Relaxed structures from a DFT study of B on Si's site next to S on Si's site in Si (Fd-3m)

They can include metastable forms and reference structures, such as a clean host or a free molecule. Learned potentials proposed many of the starting structures, and made any amorphous part.

A periodic cell (BSSi254, charge +1), relaxed in HSE06:
256
Lattice="-10.8781 10.8781 10.8781 10.8781 -10.8781 10.8781 10.8781 10.8781 -10.8781" pbc="T T T"
Si 10.879 10.875 -10.876
Si 9.517 9.516 -9.517
Si 8.159 10.876 -8.155
Si 6.804 9.517 -6.79
Si 12.232 9.517 -6.802
Si 10.873 5.439 -5.436
Si 8.167 8.156 -5.427
Si 13.594 8.158 -5.444
Si 5.447 10.879 -5.431
Si 9.512 4.078 -4.08
Si 6.799 6.795 -4.079
Si 12.238 6.803 -4.077
Si 4.081 9.519 -4.078
Si 9.533 9.52 -4.062
Si 6.81 12.239 -4.067
Si 10.873 2.722 -2.72
Si 8.16 5.44 -2.718
Si 13.591 5.436 -2.723
Si 5.44 8.158 -2.721
Si 10.899 8.159 -2.692
Si 2.721 10.881 -2.72
Si 8.177 10.88 -2.698
Si 5.441 13.609 -2.728
Si 4.08 1.36 -1.36
Si 20.397 1.355 -1.357
Si 1.364 4.079 -1.357
Si 6.799 4.079 -1.363
Si 12.238 4.081 -1.356
Si 17.687 4.062 -1.371
Si 4.08 6.795 -1.364
Si 9.518 6.804 -1.354
Si 1.364 9.521 -1.359
Si 6.799 9.519 -1.359
Si 4.08 12.246 -1.366
Si 5.442 0.003 0.001
Si 2.722 2.719 0.002
Si 8.167 2.731 -0.002
Si 13.594 2.715 0
Si 19.038 2.711 0.004
Si 0.008 5.437 0.004
Si 5.44 5.438 -0.001
Si 16.326 5.408 -0.009
Si 10.899 5.466 0
Si 2.721 8.157 -0.002
Si 8.156 8.161 0.003
Si 0.004 10.882 0
Si 5.438 10.881 -0.003
Si 2.718 13.606 -0.008
Si 2.716 19.034 0.001
Si 4.079 -1.36 1.358
Si 9.517 -1.359 1.358
Si 14.958 -1.361 1.359
Si 1.359 1.36 1.36
Si 6.804 1.368 1.358
Si 12.232 1.357 1.358
Si 17.676 1.355 1.362
Si 4.081 4.08 1.361
Si 9.533 4.097 1.361
Si 14.957 4.07 1.36
Si 1.364 6.8 1.362
Si 6.799 6.799 1.361
Si 12.258 6.832 1.393
Si -1.351 9.519 1.36
Si 4.08 9.518 1.359
Si 9.514 9.521 1.362
Si 1.362 12.243 1.358
Si 6.798 12.238 1.359
Si 4.078 14.959 1.358
Si 1.351 17.671 1.358
Si 10.879 -2.717 2.716
Si 16.32 -2.719 2.723
Si 2.719 0 2.719
Si 8.159 0.003 2.717
Si 13.598 0 2.719
Si 0 2.719 2.723
Si 5.447 2.728 2.72
Si 10.877 2.721 2.719
Si 16.317 2.715 2.723
Si -2.717 5.436 2.726
Si 2.721 5.438 2.723
Si 13.598 5.43 2.719
Si 8.177 5.461 2.722
Si 0.004 8.158 2.723
Si 5.438 8.156 2.723
Si 10.916 8.231 2.735
Si -2.711 10.877 2.719
Si 2.719 10.878 2.719
Si 8.156 10.882 2.723
Si -0.002 13.598 2.719
Si 5.436 13.597 2.716
Si 2.716 16.317 2.717
Si -0.009 19.028 2.72
Si 9.518 -4.076 4.074
Si 14.958 -4.079 4.079
Si 6.797 -1.357 4.075
Si 12.237 -1.36 4.079
Si -1.363 1.361 4.081
Si 4.08 1.365 4.077
Si 9.515 1.362 4.081
Si 14.958 1.357 4.085
Si 1.358 4.082 4.081
Si 6.81 4.091 4.08
Si 12.234 4.078 4.083
Si 17.672 4.081 4.079
Si -1.363 6.803 4.079
Si 4.08 6.793 4.088
Si 9.55 6.83 4.075
Si 1.362 9.517 4.085
Si 6.798 9.517 4.079
Si -1.359 12.242 4.083
Si 4.079 12.238 4.079
Si 9.506 12.248 4.089
Si 1.357 14.96 4.081
Si 6.795 14.957 4.074
Si -1.372 17.665 4.08
Si 4.076 17.678 4.075
Si 10.872 -5.428 5.445
Si 8.16 -2.716 5.431
Si 13.6 -2.717 5.438
Si -0.001 -0.001 5.441
Si 5.439 0.003 5.434
Si 10.878 0.003 5.439
Si -2.72 2.722 5.443
Si 2.72 2.72 5.441
Si 8.158 2.724 5.442
Si 13.598 2.721 5.44
Si -0.003 5.439 5.443
Si 10.88 5.449 5.437
Si -2.747 8.159 5.418
Si 2.718 8.15 5.448
Si 8.163 8.161 5.437
Si -0.002 10.878 5.44
Si 5.436 10.875 5.438
Si -2.73 13.595 5.437
Si 2.716 13.597 5.439
Si 8.147 13.603 5.445
Si 5.435 16.315 5.431
Si 5.441 5.43 5.451
Si 6.809 -4.09 6.781
Si 12.242 -4.076 6.798
Si 4.079 -1.36 6.79
Si 9.519 -1.363 6.797
Si 1.355 1.363 6.798
Si 6.794 1.359 6.801
Si 12.236 1.362 6.801
Si -1.359 4.078 6.804
Si 4.077 4.064 6.817
Si 9.519 4.085 6.798
Si 14.955 4.097 6.784
Si -4.085 6.804 6.798
Si 1.359 6.787 6.811
Si 6.802 6.798 6.799
Si 12.242 6.83 6.767
Si -6.802 9.521 6.803
Si -1.378 9.52 6.784
Si 4.078 9.516 6.8
Si 9.527 9.519 6.79
Si -4.111 12.233 6.767
Si 1.357 12.239 6.801
Si 6.795 12.233 6.798
Si 4.082 14.956 6.797
Si 5.448 -2.729 8.128
Si 2.72 -0.001 8.15
Si 13.595 5.461 8.139
Si -0.012 8.156 8.15
Si -2.742 10.88 8.139
Si 10.872 -8.153 8.17
Si 8.161 -5.442 8.155
Si 13.597 -5.445 8.153
Si 10.886 -2.716 8.157
Si 8.161 0.006 8.155
Si 0.002 2.717 8.168
Si 5.438 2.698 8.186
Si 10.875 2.724 8.159
Si -2.722 5.441 8.156
Si 2.717 5.42 8.18
Si 8.157 5.437 8.16
Si -5.443 8.161 8.161
Si 5.439 8.157 8.158
Si 10.88 8.161 8.154
Si 2.716 10.876 8.158
Si 8.164 10.878 8.153
Si -5.442 13.595 8.154
Si 5.435 13.589 8.157
Si 4.12 -4.101 9.497
Si 9.535 -4.09 9.507
Si 6.82 -1.401 9.497
Si -1.328 1.355 9.549
Si 9.516 1.359 9.523
Si 1.364 4.047 9.55
Si -4.077 4.079 9.518
Si 6.793 4.079 9.524
Si 12.237 4.091 9.507
Si -6.8 6.799 9.518
Si -1.36 6.795 9.518
Si 4.078 6.798 9.519
Si 9.518 6.798 9.515
Si -9.519 9.517 9.519
Si -4.08 9.519 9.518
Si 1.351 9.517 9.512
Si 6.802 9.517 9.515
Si -1.372 12.238 9.507
Si 4.076 12.234 9.519
Si 1.38 -1.327 9.551
Si 4.046 1.339 9.551
Si 2.761 -2.747 10.85
Si 8.189 -2.729 10.869
Si 5.466 -0.042 10.85
Si -2.715 2.717 10.88
Si 8.131 2.698 10.878
Si -5.439 5.438 10.877
Si 0.002 5.434 10.88
Si 5.436 5.442 10.881
Si 10.866 5.43 10.876
Si -2.719 8.158 10.877
Si 2.716 8.159 10.875
Si 8.159 8.157 10.877
Si -0.009 10.879 10.87
Si 5.44 10.876 10.877
Si 0.038 0.015 10.951
Si 2.704 2.681 10.951
Si 9.519 -6.8 12.235
Si 6.82 -4.101 12.197
S 4.141 -1.422 12.176
Si -1.351 4.07 12.238
Si 4.076 4.083 12.24
Si 9.5 4.064 12.24
Si -4.076 6.795 12.236
Si 1.359 6.799 12.237
Si 6.798 6.798 12.239
Si 6.765 1.339 12.271
Si 1.442 1.277 12.394
Si 5.466 -2.747 13.556
Si 0.003 2.716 13.62
Si 5.366 2.681 13.613
Si -2.714 5.433 13.598
Si 2.715 5.441 13.602
Si 8.136 5.42 13.6
Si -5.438 8.157 13.595
B 2.427 0.291 13.889
Si 4.046 -4.046 14.937
Si 6.765 -1.327 14.937
Si 1.442 -1.204 14.874
Si 3.923 1.276 14.874
Si 6.767 4.047 14.953
Si 1.349 4.091 14.967
Si 5.438 -5.412 16.296
Si 2.704 -2.647 16.279
Si 0.003 0.023 16.314
Si 5.366 0.015 16.279
Si 2.696 2.716 16.314
Si 5.437 5.434 16.315
Si 1.349 1.369 17.689
Si -1.359 4.078 17.676
Si 4.078 4.07 17.668
Si 2.715 0.004 19.038

A periodic cell (BSSi254, net moment 1 μB), relaxed in HSE06:
256
Lattice="-10.8781 10.8781 10.8781 10.8781 -10.8781 10.8781 10.8781 10.8781 -10.8781" pbc="T T T"
Si 8.159 10.875 -8.155
Si 6.805 9.516 -6.79
Si 12.232 9.517 -6.8
Si 10.874 5.439 -5.435
Si 8.168 8.158 -5.425
Si 13.595 8.158 -5.442
Si 5.447 10.88 -5.431
Si 6.799 6.795 -4.08
Si 12.238 6.803 -4.075
Si 4.082 9.518 -4.078
Si 9.534 9.52 -4.059
Si 6.811 12.239 -4.067
Si 10.874 2.723 -2.719
Si 2.721 5.441 -2.717
Si 8.162 5.442 -2.717
Si 13.594 5.432 -2.727
Si 5.442 8.159 -2.719
Si 10.903 8.162 -2.688
Si 2.722 10.881 -2.721
Si 8.179 10.884 -2.695
Si 5.439 13.611 -2.729
Si 1.364 4.077 -1.359
Si 6.799 4.079 -1.364
Si 12.238 4.084 -1.356
Si 17.689 4.06 -1.372
Si 4.081 6.801 -1.358
Si 9.52 6.806 -1.353
Si 1.363 9.521 -1.359
Si 6.802 9.52 -1.357
Si 4.081 12.246 -1.366
Si 5.441 0.005 -0.001
Si 16.314 -0.003 0.003
Si 2.724 2.717 0
Si 8.168 2.733 -0.001
Si 13.595 2.717 -0.001
Si 19.041 2.71 0.002
Si 0.009 5.434 0.002
Si 5.442 5.44 0
Si 16.329 5.408 -0.013
Si 10.903 5.471 0.003
Si 2.722 8.161 0.003
Si 8.162 8.166 0.008
Si 0.003 10.881 -0.001
Si 5.44 10.883 -0.002
Si 2.718 13.606 -0.009
Si 2.714 19.034 -0.001
Si 0.002 21.752 0
Si 4.077 -1.358 1.357
Si 14.955 -1.363 1.362
Si 1.36 1.359 1.358
Si 6.805 1.368 1.358
Si 12.232 1.358 1.358
Si 17.676 1.356 1.362
Si -1.355 4.074 1.357
Si 4.082 4.08 1.36
Si 9.534 4.1 1.362
Si 14.958 4.073 1.359
Si 1.363 6.799 1.362
Si 6.802 6.801 1.361
Si 12.263 6.839 1.388
Si -1.354 9.518 1.359
Si 4.082 9.52 1.362
Si 9.528 9.522 1.363
Si 1.361 12.243 1.358
Si 6.803 12.237 1.359
Si 4.079 14.958 1.357
Si 1.351 17.671 1.358
Si -1.361 20.394 1.36
Si 5.436 -2.717 2.716
Si 16.319 -2.721 2.724
Si 2.719 0 2.72
Si 8.159 0.003 2.717
Si 13.597 0 2.72
Si 0.002 2.717 2.722
Si 5.447 2.728 2.721
Si 10.878 2.724 2.719
Si 16.318 2.716 2.722
Si -2.713 5.432 2.723
Si 2.722 5.438 2.723
Si 13.599 5.436 2.717
Si 8.179 5.463 2.725
Si 0.003 8.158 2.722
Si 5.44 8.156 2.724
Si 10.932 8.236 2.745
Si -2.717 10.876 2.717
Si 2.719 10.879 2.72
Si 8.165 10.882 2.724
Si -0.005 13.597 2.719
Si 5.439 13.596 2.715
Si 2.716 16.316 2.717
Si -0.009 19.028 2.721
Si 6.798 -1.357 4.075
Si 12.238 -1.361 4.078
Si -1.362 1.361 4.082
Si 4.081 1.365 4.078
Si 9.516 1.363 4.08
Si 14.959 1.358 4.084
Si 1.359 4.081 4.082
Si 6.81 4.092 4.08
Si 12.235 4.083 4.081
Si -1.365 6.803 4.079
Si 4.081 6.793 4.088
Si 9.553 6.836 4.072
Si 1.361 9.517 4.084
Si 6.803 9.518 4.078
Si -1.364 12.24 4.082
Si 4.08 12.237 4.078
Si 1.356 14.959 4.08
Si 6.798 14.955 4.074
Si -1.372 17.665 4.08
Si 4.076 17.677 4.075
Si 10.878 -5.434 5.439
Si 8.163 -2.717 5.429
Si 13.602 -2.72 5.437
Si 0 0 5.443
Si 5.44 0.003 5.436
Si 10.881 0.003 5.436
Si -2.72 2.723 5.443
Si 2.719 2.719 5.443
Si 8.158 2.724 5.443
Si 13.598 2.724 5.439
Si -0.004 5.439 5.443
Si 10.88 5.453 5.437
Si -2.752 8.162 5.414
Si 2.718 8.15 5.447
Si 8.165 8.161 5.44
Si -0.005 10.878 5.439
Si 5.439 10.874 5.437
Si -2.733 13.595 5.437
Si 2.716 13.595 5.436
Si 8.153 13.598 5.439
Si 5.436 16.312 5.429
Si 5.439 5.429 5.453
Si 14.951 -6.799 6.799
Si 6.811 -4.092 6.779
Si 12.242 -4.079 6.797
Si 4.08 -1.36 6.792
Si 9.523 -1.362 6.794
Si 1.357 1.362 6.803
Si 6.794 1.36 6.803
Si 12.237 1.363 6.8
Si -1.358 4.077 6.806
Si 4.077 4.064 6.819
Si 9.52 4.086 6.797
Si 14.955 4.1 6.783
Si -4.087 6.806 6.797
Si 1.358 6.787 6.811
Si 6.802 6.798 6.798
Si 12.245 6.836 6.763
Si -1.381 9.52 6.783
Si 4.079 9.516 6.8
Si 9.518 9.525 6.799
Si -4.117 12.231 6.763
Si 1.356 12.239 6.8
Si 6.798 12.233 6.797
Si -1.367 14.956 6.797
Si 4.081 14.952 6.794
Si 5.451 -2.732 8.128
Si 13.592 5.463 8.138
Si -0.014 8.158 8.149
Si -2.744 10.884 8.138
Si 10.878 -8.159 8.163
Si 8.164 -5.445 8.153
Si 10.888 -2.717 8.154
Si 2.721 -0.002 8.156
Si 8.166 0.003 8.151
Si 0.002 2.717 8.172
Si 5.435 2.694 8.19
Si 10.874 2.724 8.159
Si -2.723 5.442 8.155
Si 2.713 5.418 8.183
Si 8.155 5.435 8.161
Si -5.447 8.166 8.155
Si 5.439 8.155 8.16
Si 10.877 8.161 8.152
Si 2.716 10.875 8.157
Si 8.156 10.876 8.161
Si -5.442 13.599 8.152
Si 5.436 13.588 8.154
Si 4.12 -4.107 9.491
Si 9.538 -4.092 9.506
Si 6.826 -1.401 9.49
Si 9.514 1.36 9.522
Si -4.076 4.079 9.518
Si 6.791 4.077 9.525
Si 12.237 4.092 9.506
Si -6.801 6.801 9.515
Si -1.36 6.795 9.518
Si 4.077 6.795 9.521
Si 9.518 6.798 9.515
Si -4.082 9.52 9.515
Si 1.351 9.516 9.512
Si 6.796 9.517 9.521
Si -6.799 12.237 9.514
Si -1.373 12.239 9.506
Si 4.076 12.234 9.519
Si 9.52 12.233 9.519
Si 1.385 -1.331 9.558
Si 4.05 1.335 9.558
Si -1.325 1.353 9.556
Si 1.366 4.044 9.556
Si 2.771 -2.756 10.842
Si 5.476 -0.05 10.84
Si 8.189 -2.732 10.866
Si -2.713 2.721 10.881
Si 8.126 2.694 10.882
Si -5.439 5.44 10.875
Si -0.002 5.432 10.881
Si 5.431 5.435 10.886
Si 10.864 5.429 10.877
Si -2.721 8.159 10.875
Si 2.714 8.157 10.876
Si 8.157 8.155 10.878
Si -0.009 10.88 10.869
Si 0.054 0.025 10.956
Si 2.694 2.665 10.956
Si 6.826 -4.107 12.197
S 4.165 -1.446 12.151
Si -1.36 4.079 12.244
Si 4.075 4.069 12.241
Si 9.497 4.064 12.24
Si -4.082 6.801 12.236
Si 1.361 6.794 12.237
Si 6.796 6.795 12.239
Si -1.361 9.518 12.235
Si 6.758 1.334 12.267
Si 1.447 1.272 12.423
Si 5.476 -2.757 13.547
Si 0.003 2.716 13.602
Si 5.361 2.665 13.623
Si -2.722 5.441 13.595
Si 2.715 5.432 13.602
Si 8.134 5.418 13.603
Si 0.002 8.158 13.593
B 2.403 0.316 13.914
Si 4.05 -4.04 14.932
Si 6.759 -1.331 14.932
Si 1.447 -1.174 14.87
Si 3.893 1.272 14.87
Si 6.794 -6.794 14.957
Si -1.359 1.368 14.966
Si 6.761 4.044 14.95
Si 1.351 4.078 14.966
Si -1.358 6.799 14.952
Si 4.079 6.794 14.956
Si 5.435 -5.407 16.292
Si 2.694 -2.642 16.263
Si 0.003 0.004 16.314
Si 5.361 0.025 16.263
Si 2.715 2.716 16.314
Si 5.436 5.432 16.318
Si 4.075 -1.356 17.667
Si 1.351 1.368 17.675
Si -1.357 4.076 17.673
Si 2.715 0.004 19.03
Si 1.361 -1.36 20.392

A periodic cell (BSSi254, charge +1), relaxed in DD-r2SCAN (8.5% exact exchange):
256
Lattice="-10.8755 10.8755 10.8755 10.8755 -10.8755 10.8755 10.8755 10.8755 -10.8755" pbc="T T T"
Si 10.875 10.872 -10.873
Si 9.514 9.514 -9.514
Si 8.156 10.873 -8.153
Si 6.802 9.514 -6.788
Si 12.228 9.514 -6.799
Si 9.512 12.236 -6.795
Si 10.87 5.437 -5.434
Si 8.164 8.154 -5.425
Si 13.59 8.156 -5.442
Si 5.445 10.876 -5.429
Si 10.874 10.875 -5.436
Si 9.509 4.077 -4.079
Si 6.796 6.794 -4.078
Si 12.234 6.801 -4.075
Si 4.079 9.517 -4.077
Si 9.529 9.517 -4.06
Si 6.807 12.235 -4.066
Si 10.87 2.721 -2.718
Si 8.157 5.439 -2.717
Si 13.587 5.433 -2.722
Si 5.438 8.155 -2.719
Si 10.895 8.156 -2.691
Si 2.72 10.878 -2.719
Si 8.175 10.877 -2.697
Si 5.439 13.606 -2.727
Si 4.078 1.359 -1.359
Si 20.391 1.354 -1.356
Si 1.363 4.078 -1.356
Si 6.797 4.078 -1.362
Si 12.234 4.08 -1.355
Si 17.682 4.061 -1.369
Si 4.079 6.793 -1.362
Si 9.515 6.802 -1.353
Si 1.362 9.518 -1.358
Si 6.797 9.517 -1.358
Si 4.078 12.243 -1.365
Si 4.076 17.673 -1.36
Si 1.358 20.39 -1.359
Si 5.44 0.003 0.001
Si 2.721 2.718 0.003
Si 8.164 2.73 -0.001
Si 13.59 2.714 0
Si 19.033 2.71 0.004
Si 0.007 5.436 0.004
Si 5.438 5.437 0
Si 16.321 5.408 -0.008
Si 10.895 5.464 0.001
Si 2.72 8.155 -0.001
Si 8.153 8.159 0.004
Si 0.003 10.879 0
Si 5.436 10.879 -0.002
Si 2.717 13.602 -0.008
Si 2.714 19.029 0.001
Si 4.078 -1.36 1.359
Si 9.514 -1.359 1.358
Si 14.953 -1.361 1.359
Si 1.358 1.359 1.36
Si 6.802 1.367 1.359
Si 12.228 1.356 1.359
Si 17.67 1.355 1.363
Si -1.359 4.076 1.357
Si 4.079 4.079 1.361
Si 9.529 4.095 1.362
Si 14.952 4.069 1.36
Si 1.362 6.798 1.363
Si 6.797 6.797 1.361
Si 12.255 6.83 1.392
Si -1.352 9.516 1.36
Si 4.078 9.515 1.359
Si 9.511 9.518 1.363
Si 1.361 12.24 1.359
Si 6.796 12.235 1.359
Si 4.076 14.955 1.358
Si 1.35 17.666 1.359
Si 10.875 -2.717 2.716
Si 16.315 -2.719 2.723
Si 2.718 -0.001 2.719
Si 8.156 0.003 2.717
Si 13.594 -0.001 2.719
Si -0.001 2.718 2.723
Si 5.445 2.727 2.72
Si 10.874 2.72 2.719
Si 16.312 2.714 2.723
Si -2.716 5.433 2.726
Si 2.72 5.437 2.723
Si 13.594 5.429 2.719
Si 8.175 5.459 2.722
Si 0.003 8.156 2.723
Si 5.436 8.153 2.723
Si 10.913 8.229 2.734
Si -2.712 10.875 2.719
Si 2.718 10.875 2.719
Si 8.153 10.879 2.723
Si -0.003 13.595 2.719
Si 5.434 13.593 2.716
Si 2.715 16.312 2.717
Si -0.01 19.023 2.72
Si 9.515 -4.076 4.074
Si 14.953 -4.078 4.079
Si 6.795 -1.357 4.075
Si 12.234 -1.36 4.079
Si 4.079 1.365 4.076
Si 9.512 1.361 4.081
Si 14.954 1.356 4.084
Si 1.357 4.08 4.081
Si 6.807 4.09 4.08
Si 12.23 4.077 4.083
Si 17.668 4.08 4.078
Si -1.363 6.801 4.079
Si 4.078 6.791 4.087
Si 9.547 6.828 4.074
Si 1.361 9.514 4.084
Si 6.796 9.515 4.079
Si -1.36 12.238 4.083
Si 4.077 12.234 4.079
Si 9.502 12.245 4.089
Si 1.356 14.956 4.08
Si 6.793 14.953 4.074
Si -1.372 17.661 4.08
Si 4.075 17.673 4.075
Si 10.869 -5.427 5.444
Si 8.157 -2.716 5.43
Si 13.596 -2.717 5.437
Si 5.437 0.003 5.434
Si 10.875 0.003 5.438
Si -2.72 2.721 5.443
Si 2.718 2.719 5.44
Si 8.155 2.723 5.441
Si 13.594 2.72 5.439
Si -0.004 5.437 5.443
Si 10.877 5.447 5.436
Si 2.717 8.148 5.447
Si -2.747 8.156 5.417
Si 8.16 8.158 5.436
Si -0.003 10.875 5.439
Si 5.434 10.872 5.438
Si -2.73 13.592 5.436
Si 2.714 13.593 5.438
Si 8.144 13.6 5.444
Si 5.433 16.311 5.43
Si 5.439 5.429 5.45
Si 9.516 -6.799 6.797
Si 6.806 -4.089 6.781
Si 12.238 -4.075 6.798
Si 4.077 -1.36 6.789
Si 9.517 -1.363 6.796
Si 1.354 1.363 6.797
Si 6.792 1.359 6.8
Si 12.232 1.361 6.8
Si -1.36 4.077 6.803
Si 4.075 4.063 6.815
Si 9.516 4.084 6.797
Si 14.951 4.095 6.783
Si -4.085 6.802 6.797
Si 1.358 6.785 6.81
Si 6.799 6.796 6.798
Si 12.239 6.828 6.766
Si -6.801 9.518 6.802
Si -1.378 9.517 6.783
Si 4.076 9.514 6.799
Si 9.523 9.516 6.789
Si -4.111 12.23 6.766
Si 1.356 12.236 6.8
Si 6.793 12.23 6.798
Si 4.08 14.952 6.796
Si 5.445 -2.728 8.128
Si 2.718 -0.001 8.149
Si 13.591 5.459 8.138
Si -0.013 8.154 8.149
Si -2.742 10.877 8.138
Si 10.869 -8.151 8.169
Si 8.159 -5.441 8.154
Si 13.593 -5.443 8.152
Si 10.882 -2.716 8.155
Si 8.16 0.006 8.153
Si 0.001 2.716 8.167
Si 5.436 2.697 8.184
Si 10.871 2.723 8.157
Si -2.722 5.439 8.155
Si 2.715 5.418 8.179
Si 8.154 5.435 8.159
Si -5.442 8.159 8.16
Si 5.437 8.155 8.156
Si 10.877 8.158 8.152
Si 2.714 10.873 8.157
Si 8.161 10.875 8.152
Si -5.441 13.592 8.152
Si 5.433 13.586 8.155
Si 4.117 -4.101 9.494
Si 9.532 -4.089 9.506
Si 6.818 -1.4 9.494
Si 1.379 -1.328 9.55
Si 4.045 1.338 9.55
Si -1.329 1.354 9.548
Si 9.512 1.359 9.521
Si 1.363 4.046 9.548
Si -4.076 4.078 9.516
Si 6.791 4.077 9.522
Si 12.233 4.09 9.505
Si -1.361 6.793 9.516
Si 4.076 6.796 9.517
Si 9.515 6.796 9.513
Si -4.08 9.517 9.516
Si 1.35 9.515 9.511
Si 6.799 9.514 9.513
Si -1.373 12.235 9.505
Si 4.074 12.23 9.517
Si 2.757 -2.749 10.846
Si 5.466 -0.04 10.846
Si 8.185 -2.728 10.867
Si 0.037 0.014 10.949
Si -2.715 2.716 10.878
Si 2.703 2.68 10.949
Si 8.128 2.697 10.876
Si -5.438 5.436 10.875
Si 0.001 5.432 10.878
Si 5.434 5.44 10.879
Si 10.863 5.429 10.874
Si -2.719 8.155 10.875
Si 2.714 8.157 10.873
Si 8.156 8.155 10.875
Si -0.01 10.876 10.868
Si 5.438 10.873 10.874
Si 6.818 -4.101 12.196
S 4.143 -1.426 12.17
Si -1.352 4.069 12.236
Si 4.075 4.082 12.238
Si 9.498 4.063 12.237
Si -4.076 6.793 12.234
Si 1.358 6.797 12.235
Si 6.795 6.796 12.237
Si 6.763 1.338 12.268
Si 1.441 1.276 12.392
Si 5.467 -2.75 13.556
Si 0.001 2.716 13.618
Si 5.364 2.68 13.61
Si -2.715 5.432 13.595
Si 2.714 5.439 13.599
Si 8.134 5.418 13.597
Si -5.437 8.155 13.593
B 2.419 0.299 13.894
Si 4.045 -4.046 14.934
Si 6.763 -1.328 14.934
Si 1.441 -1.203 14.872
Si 3.921 1.276 14.872
Si 6.765 4.046 14.95
Si 1.348 4.09 14.964
Si 5.436 -5.412 16.293
Si 2.703 -2.647 16.275
Si 0.001 0.023 16.312
Si 5.364 0.014 16.276
Si 2.695 2.716 16.312
Si 5.434 5.433 16.312
Si 1.348 1.369 17.686
Si 4.077 4.07 17.665
Si 2.714 0.004 19.035
